Crystal	Symmetry	Case	Functional	Remark	Result
Pd4CuAuSn4	C2/m	-	HSE06	-	density of states within about 0.4 eV of the Fermi energy 0.249 states/eV per atom; energy relative to the composition-weighted average of Pd2AuSn2 and Pd2CuSn2 in their P-3m1 forms 2.498 meV atom⁻¹
ScRuCo2C	P4/mmm	-	HSE06	doubtful	average volume per atom 12 Å3/atom
InRhF6	R-3, no. 148	-	PET-MAD-S 1.6+D3(BJ) (machine-learned potential)	-	average volume per atom 13 Å3/atom
MgLaPd2Ga	I-4m2, no. 119	-	r2SCAN	-	ρλ along the c-axis 19.23 10⁻¹⁶ Ω m²
Ta4Nb3V	P4/mmm	-	PBEsol	-	room-temperature resistivity 21 micro-ohm cm
CuAu-ordered CuInS2	-	biaxially strained by -0.5% in the (001) plane	BEEF-vdW	-	lowest ω_opt(Γ) (< 0 if imaginary) 63.05 cm⁻¹
Mg2Zn3Se4Te	Imm2	-	PBEsol	-	Hill-averaged shear modulus G_H 20.41 GPa; polycrystalline Young's modulus (Hill) 54.39 GPa; Poisson's ratio (Hill) 0.332; aggregate compressional wave velocity V_P 4.215 km/s; transverse wave speed c_T in a polycrystalline solid 2.112 km/s
MgHg3SeTe3	R3m, no. 160	biaxially strained by -1.6% in the (0001) plane	r2SCAN	-	perpendicular strain ε_⊥ along the (0001) normal 1.369 %